First-principles data

crystal; system; functional; remark; result
Ag-doped Ru(10-11) (one substitutional dopant, site 0.3 Å below the surface); -; rev-vdW-DF2; this method missed its lab check on pure metals; "energy to replace one ruthenium atom with silver using the elemental solids as reservoirs 0.26 eV; segregation energy ΔE_seg referenced to a like site 4.4 Å beneath the surface (negative values favour this site) -1.50 eV"
Ir-doped Pd(111) (one substitutional dopant, site 4.5 Å below the surface); -; r2SCAN+rVV10 on rescaled rev-vdW-DF2 geometries; the same calculation in rev-vdW-DF2 missed its lab check on pure metals; energy to replace one palladium atom with iridium using the elemental solids as reservoirs 0.41 eV
Cu in place of one Ti atom 3.1 Å below the Si/Ti-terminated TiSi(210) surface; axes b < c < a; r2SCAN+rVV10 on rescaled rev-vdW-DF2 geometries; the same calculation in rev-vdW-DF2 missed its lab check on pure metals; "energy to replace one titanium atom with copper using the elemental solids as reservoirs 2.94 eV; segregation energy ΔE_seg referenced to a like site 5.1 Å beneath the surface (negative values favour this site) -0.17 eV"
Zr substituting for one Mo atom 2.3 Å beneath the stepped Mo(321) surface; -; rev-vdW-DF2; "this method missed its lab check on pure metals; run without spin, though it may be magnetic"; "energy to replace one molybdenum atom with zirconium using the elemental solids as reservoirs -0.18 eV; segregation energy ΔE_seg referenced to a like site 4.0 Å beneath the surface (negative values favour this site) 0.03 eV"
substitutional sodium on an titanium site in a-Ti35Al15N50; unweighted average over sites; PBEsol on r2SCAN geometries; "not checked against measurements; a learned potential made the glass"; substitution energy relative to bulk Na and bulk Ti 2.34 eV
Sb_Ni in NiAl(100) (Al-terminated, site depth 4.3 Å); -; r2SCAN+rVV10 on rescaled rev-vdW-DF2 geometries; "the same calculation in rev-vdW-DF2 missed its lab check on pure metals; the clean slab may be magnetic"; energy to replace one nickel atom with antimony, referred to gaseous SbH3 less 3/2 H2 and to ferromagnetic solid nickel 2.96 eV
substitutional yttrium on an nickel site in a-Ni55W45; unweighted average over sites; r2SCAN meta-GGA; "not checked against measurements; a learned potential made the glass"; substitution energy relative to bulk Y and bulk Ni 1.90 eV
Pt in place of one Ti atom 0.2 Å below the Si/Ti-terminated Ti5Si3(0001) surface; -; r2SCAN+rVV10 on rescaled rev-vdW-DF2 geometries; "the same calculation in rev-vdW-DF2 missed its lab check on pure metals; the slab may have a lower magnetic state"; "energy to replace one titanium atom with platinum using the elemental solids as reservoirs -0.96 eV; segregation energy ΔE_seg referenced to a like site 5.1 Å beneath the surface (negative values favour this site) -1.40 eV"
H in place of one N atom 2.4 Å below the N-terminated ε-TaN(10-11) surface; -; rev-vdW-DF2; "this method missed its lab check on pure metals; metastable, as the impurity lies lower away from the site"; "substitution energy (H taken from gaseous ½ H2, N returned to gaseous NH3 minus 3/2 H2) 2.51 eV; segregation energy ΔE_seg referenced to a like site 4.8 Å beneath the surface (negative values favour this site) -0.49 eV"
one Sb atom replacing an Ti atom in the topmost plane of the C54-TiSi2(131) surface terminated by both Si and Ti; lattice constants ordered a < b < c; rev-vdW-DF2; "this method missed its lab check on pure metals; metastable, as the impurity lies lower away from the site"; "ΔE for host + SbH3(g) → host with Sb in place of one Ti + 3/2 H2(g) + Ti(s) -0.28 eV; segregation energy ΔE_seg referenced to a like site 4.6 Å beneath the surface (negative values favour this site) -3.35 eV"
Pd-doped Rh(110) (one substitutional dopant, site 5.2 Å below the surface); -; BEEF-vdW on rescaled rev-vdW-DF2 geometries; the same calculation in rev-vdW-DF2 missed its lab check on pure metals; energy to replace one rhodium atom with palladium using the elemental solids as reservoirs 0.30 eV
H substituted for one Ti atom 0.2 Å below the TiN(100) surface; H displaced to one side of the vacant site, energy includes forming the vacancy; r2SCAN+rVV10 on rescaled rev-vdW-DF2 geometries; the same calculation in rev-vdW-DF2 missed its lab check on pure metals; E_f(H_Ti) with μ_H = ½ E(H2, g) and μ_Ti from bulk Ti 3.39 eV
titanium replacing one cobalt atom in the outermost layer of the (110) surface of CoSi2 terminated by cobalt and silicon; -; rev-vdW-DF2; this method missed its lab check on pure metals; reaction energy for substituting Ti for Co, consuming solid Ti and forming ferromagnetic solid Co 0.29 eV
H substituting for one Ir atom 0.7 Å beneath the stepped Ir(211) surface; H displaced to one side of the vacant site, energy includes forming the vacancy; rev-vdW-DF2; "this method missed its lab check on pure metals; metastable, as the impurity lies lower away from the site"; "E_f(H_Ir) with μ_H = ½ E(H2, g) and μ_Ir from bulk Ir 0.90 eV; segregation energy ΔE_seg referenced to a like site 4.6 Å beneath the surface (negative values favour this site) -1.14 eV"
Au on Ni's site in amorphous Ni50Ta50; mean over sites; PBEsol on r2SCAN geometries; "not checked against measurements; a learned potential made the glass; only 2 sites gave a value"; substitution energy relative to bulk Au and bulk Ni 0.74 eV
H_Ta in TaSi2(10-12) (Si-terminated, site depth 1.2 Å); H displaced to one side of the vacant site, energy includes forming the vacancy; r2SCAN+rVV10 on rescaled rev-vdW-DF2 geometries; "the same calculation in rev-vdW-DF2 missed its lab check on pure metals; metastable, as the impurity lies lower away from the site"; "E_f(H_Ta) with μ_H = ½ E(H2, g) and μ_Ta from bulk Ta 2.81 eV; segregation energy ΔE_seg referenced to a like site 4.2 Å beneath the surface (negative values favour this site) -1.47 eV"
one Rh atom filling a single Si vacancy in the uppermost plane of the Ni/Si-terminated NiSi (111) facet; c > a > b cell setting, Rh does not stay on the site when relaxed; BEEF-vdW on rescaled rev-vdW-DF2 geometries; "the same calculation in rev-vdW-DF2 missed its lab check on pure metals; a host atom moved far off its site"; "energy to replace one silicon atom with rhodium using the elemental solids as reservoirs 0.39 eV; segregation energy ΔE_seg referenced to a like site 4.9 Å beneath the surface (negative values favour this site) -1.04 eV"
substitutional yttrium on an ruthenium site in a-Ru80P20; unweighted average over sites; RPBE on r2SCAN geometries; "not checked against measurements; a learned potential made the glass"; substitution energy relative to bulk Y and bulk Ru -0.54 eV
Ir in place of one Ta atom 1.3 Å below the Al-terminated Al3Ta(110) surface; -; rev-vdW-DF2; this method missed its lab check on pure metals; "energy to replace one tantalum atom with iridium using the elemental solids as reservoirs -0.06 eV; segregation energy ΔE_seg referenced to a like site 4.0 Å beneath the surface (negative values favour this site) 0.09 eV"
P on Ru's site in amorphous Ru70Ta30; mean over sites; r2SCAN meta-GGA; "not checked against measurements; a learned potential made the glass"; substitution energy relative to bulk P and bulk Ru -1.33 eV
substitutional antimony on an tantalum site in a-Ru50Ta50; unweighted average over sites; RPBE on r2SCAN geometries; "not checked against measurements; a learned potential made the glass; only 2 sites gave a value"; substitution energy relative to bulk Sb and bulk Ta 0.76 eV
Au on Ti's site in amorphous Ti38B25N37; mean over sites; PBEsol on r2SCAN geometries; "not checked against measurements; a learned potential made the glass"; substitution energy relative to bulk Au and bulk Ti 4.16 eV
H-doped Al(111) (one substitutional dopant, site 4.7 Å below the surface); H displaced to one side of the vacant site, energy includes forming the vacancy; RPBE on rescaled rev-vdW-DF2 geometries; the same calculation in rev-vdW-DF2 missed its lab check on pure metals; E_f(H_Al) with μ_H = ½ E(H2, g) and μ_Al from bulk Al 1.09 eV
hafnium incorporated at one Si lattice site 0.4 Å beneath the ZrSi2(021) surface (Si-terminated); c < a < b setting; RPBE on rescaled rev-vdW-DF2 geometries; the same calculation in rev-vdW-DF2 missed its lab check on pure metals; "energy to replace one silicon atom with hafnium using the elemental solids as reservoirs 1.55 eV; segregation energy ΔE_seg referenced to a like site 5.3 Å beneath the surface (negative values favour this site) -0.62 eV"
H in place of one Ni atom 1.7 Å below the ferromagnetic Ni(100) surface; H sits at the side of the vacancy, whose formation is included; rev-vdW-DF2; this method missed its lab check on pure metals; "substitution energy of H for Ni, H from gaseous ½ H2, Ni returned to ferromagnetic solid Ni 0.76 eV; segregation energy ΔE_seg referenced to a like site 5.2 Å beneath the surface (negative values favour this site) -0.59 eV"
Sn on one Si site 4.5 Å below the Si-terminated hexagonal MoSi2(10-11) surface; -; RPBE on rescaled rev-vdW-DF2 geometries; the same calculation in rev-vdW-DF2 missed its lab check on pure metals; energy change on replacing one silicon atom with tin (source: solid α-tin, sink: solid silicon) 2.16 eV
Nb in place of one Ir atom 0.8 Å below the Si-terminated IrSi(011) surface; axes b < a < c; RPBE on rescaled rev-vdW-DF2 geometries; the same calculation in rev-vdW-DF2 missed its lab check on pure metals; "energy to replace one iridium atom with niobium using the elemental solids as reservoirs 0.97 eV; segregation energy ΔE_seg referenced to a like site 3.5 Å beneath the surface (negative values favour this site) 0.25 eV"
substitutional lithium on an niobium site in a-NbN; unweighted average over sites; PBEsol on r2SCAN geometries; "not checked against measurements; a learned potential made the glass"; substitution energy relative to bulk Li and bulk Nb 0.56 eV
one Zn atom filling a single Ru vacancy in the uppermost plane of the Al/Ru-terminated RuAl (110) facet; -; rev-vdW-DF2; this method missed its lab check on pure metals; "energy to replace one ruthenium atom with zinc using the elemental solids as reservoirs -0.65 eV; segregation energy ΔE_seg referenced to a like site 4.2 Å beneath the surface (negative values favour this site) -1.21 eV"
Ir-for-Si substitution at one site in the top plane of the Si-terminated MnP-type RhSi(011) surface; b < a < c setting; r2SCAN+rVV10 on rescaled rev-vdW-DF2 geometries; the same calculation in rev-vdW-DF2 missed its lab check on pure metals; "energy to replace one silicon atom with iridium using the elemental solids as reservoirs 3.10 eV; segregation energy ΔE_seg referenced to a like site 4.2 Å beneath the surface (negative values favour this site) -0.85 eV"
single Sc-for-Si substitution 0.6 Å beneath the terminating Ni layer of δ-Ni2Si(100); b < a < c setting; rev-vdW-DF2; "this method missed its lab check on pure metals; the clean slab may be magnetic"; energy to replace one silicon atom with scandium using the elemental solids as reservoirs 0.61 eV